Computed values

We ran PBE0-D3(BJ) on r²SCAN+rVV10 geometries on one CO molecule in SiO2 in the amorphous state (guest in the most stable position of one cell, its centre 3.07 Å from the nearest atom of the empty glass, nearest guest–host pair C–O at 3.04 Å) (remark: not checked against measurements; a learned potential made the glass) and found that its binding energy of the dissolved species in the host (free gas as zero, negative if bound) is -0.30 eV.
When a Si dangling bond (backed by three Si, a centre of the Pb family) near the interface of SiO2/Si(111) (model 2) (z = 1.6 Å into Si, with z = 0 at interface 1) is calculated with r2SCAN (remark: one site in one model; shallow levels aren't counted), the stable charge state at the Si VBM is 0.00 e and the thermodynamically stable charge state for E_F at the Si CBM is -1 e.
We ran LAK on Ba5Al5Pb (P-6m2, #187) (r2SCAN-relaxed structure) and found that its Sharvin conductance per unit area through the (0001) plane is 0.117 ×10¹⁵ S/m², its Sharvin conductance per unit area through the (10-10) plane is 0.148 ×10¹⁵ S/m², its Sharvin conductance per unit area through the (11-20) plane is 0.156 ×10¹⁵ S/m² and its Sharvin conductance per unit area through the (10-11) plane is 0.158 ×10¹⁵ S/m².
We ran PBE0-D3(BJ)//ωB97X-D3(BJ) on the gas-phase dissociative ionization e⁻ + HtBu-amd → tBu-amd + H⁺ + 2 e⁻ (parent molecule: N,N'-di-tert-butylacetamidine) and found that its reaction threshold energy from thermochemistry at 0 K is 17.69 eV.